We ran PBE0-D3(BJ)//ωB97X-D3(BJ) on the gas-phase dissociative electron attachment e⁻ + GaMe2Ph → GaMe2⁻ + Ph (remark: not checked against measurements) and found that its thermochemical threshold energy at 0 K is 2.72 eV.
When non-resonant production of the fragment ion pair Mo⁻ + N2⁺ by electron impact on gaseous Mo(N2) is calculated with r²SCAN-D4//ωB97X-D3(BJ) (remark: not checked against measurements), the thermochemical threshold energy at 0 K is 15.25 eV.
When the gas-phase dissociative ionization e⁻ + AlMeBr → AlBr + CH3⁺ + 2 e⁻ is calculated with B2GP-PLYP-D3(BJ)//ωB97X-D3(BJ) (remark: not checked against measurements), the thermochemical threshold energy at 0 K is 11.22 eV.
When dissociative electron attachment to gas-phase TeOCl2 yielding O⁻ and TeCl2 is calculated with ωB97M-V//ωB97X-D3(BJ) (remark: not checked against measurements), the thermochemical threshold energy at 0 K is 2.07 eV.
We ran r²SCAN-D4//ωB97X-D3(BJ) on the gas-phase dissociative electron attachment e⁻ + ZrCp2 → ZrCp⁻ + Cp (remark: not checked against measurements) and found that its thermochemical threshold energy at 0 K is 3.97 eV.
When dissociative ionization of gaseous CFBr3 into CFBr2 + Br⁺ + 2 e⁻ by electron impact is calculated with CCSD(T)//ωB97X-D3(BJ), the thermochemical threshold energy at 0 K is 14.17 eV.
We ran CCSD(T)//ωB97X-D3(BJ) on the gas-phase dissociative ionization e⁻ + Mo(Me-amd) → Mo⁺ + Me-amd + 2 e⁻ (Me-amd: N,N'-dimethylacetamidinato) (remark: not checked against measurements) and found that its thermochemical threshold energy at 0 K is 9.84 eV.
We ran PBE0-D3(BJ)//ωB97X-D3(BJ) on dissociative electron attachment to gas-phase SiClI2 yielding Cl⁻ and SiI2 (remark: not checked against measurements) and found that its thermochemical threshold energy at 0 K is -0.43 eV.
When the gas-phase dissociative electron attachment e⁻ + AsH2(OtBu) → AsH(OtBu)⁻ + H is calculated with CCSD(T)//ωB97X-D3(BJ) (remark: not checked against measurements), the thermochemical threshold energy at 0 K is 1.85 eV.
We ran ωB97M-V//ωB97X-D3(BJ) on the gas-phase ion-pair formation e⁻ + Zr(NEt2) → Zr⁻ + NEt2⁺ (rearranged) + e⁻ (remark: not checked against measurements; a ground state's spin is unsure; an atom's spin-orbit lowering may be too small) and found that its thermochemical threshold energy at 0 K is 8.17 eV.
We ran ωB97M-V//ωB97X-D3(BJ) on the gas-phase ion-pair formation e⁻ + Et2O → OEt⁻ + C2H5⁺ + e⁻ (parent molecule: diethyl ether) (remark: not checked against measurements) and found that its thermochemical threshold energy at 0 K is 9.97 eV.
When dissociative electron capture by gaseous SiBrI to give SiI⁻ and atomic bromine is calculated with r²SCAN-D4//ωB97X-D3(BJ) (remark: not checked against measurements), the thermochemical threshold energy at 0 K is 2.01 eV.